{"compound": "amorphous In-Ga oxide (In:Ga = 2:1)", "system": "In atom (bonded to 5 O; to 6 O without the defect; 2.37 Å from the defect) at an O vacancy (charge +2; the missing O was bonded to 4 In; nearest metals In at 2.2 Å, In at 2.4 Å, In at 2.6 Å, In at 2.7 Å and In at 3.5 Å)", "method": "r²SCAN", "remark": "not checked against measurements; a learned potential made the glass; without the cell's charged background, about 0.2 eV higher per unit of positive charge; with the core hole its sign may differ", "initial-state In 1s core-level binding energy shift relative to the In average in the defect-free film [eV]": 0.91, "In 1s binding energy shift in the initial-state approximation, relative to the same atom without the defect [eV]": 0.29}
{"compound": "amorphous InZnO_x (In/Zn = 1/1)", "system": "In atom (bonded to 6 O; 3.66 Å from the defect) at an O vacancy (charge 0; the missing O was bonded to 2 In and 2 Zn; nearest metals In at 1.7 Å, In at 2.0 Å, Zn at 2.1 Å, Zn at 2.5 Å and In at 3.6 Å)", "method": "r²SCAN", "remark": "not checked against measurements; a learned potential made the glass; with the core hole its sign may differ", "initial-state In 1s core-level binding energy shift relative to the In average in the defect-free film [eV]": -0.05, "In 1s binding energy shift in the initial-state approximation, relative to the same atom without the defect [eV]": -0.02}
{"compound": "In2O3 with an amorphous structure", "system": "In atom (bonded to 5 O; 3.38 Å from the defect) at an O vacancy (charge 0; the missing O was bonded to 3 In; nearest metals In at 1.9 Å, In at 2.0 Å, In at 2.3 Å, In at 2.5 Å and In at 3.4 Å)", "method": "r²SCAN", "remark": "not checked against measurements; a learned potential made the glass; it may ionize in a larger cell; includes a lasting rearrangement of the glass; with the core hole its sign may differ", "initial-state In 1s core-level binding energy shift relative to the In average in the defect-free film [eV]": 0.38, "In 1s binding energy shift in the initial-state approximation, relative to the same atom without the defect [eV]": 0.26}
{"compound": "amorphous InZnO_x (In/Zn = 2/1)", "system": "In atom (bonded to 4 O and 1 H; to 5 O without the defect; 1.92 Å from the defect) at an O vacancy holding one H (charge -1; as H on metal; the missing O was bonded to 2 In and 2 Zn; nearest metals Zn at 1.8 Å, In at 1.8 Å, Zn at 2.3 Å, In at 2.3 Å and Zn at 3.3 Å)", "method": "r²SCAN", "remark": "not checked against measurements; a learned potential made the glass; the structure isn't a minimum in HSE06; it may ionize in a larger cell; metals trap two of the electrons, and in HSE06 such forms are almost never as stable as charge +1; without the cell's charged background, about 0.2 eV higher per unit of positive charge; with the core hole its sign may differ", "initial-state In 1s core-level binding energy shift relative to the In average in the defect-free film [eV]": 0.13, "In 1s binding energy shift in the initial-state approximation, relative to the same atom without the defect [eV]": 0.27}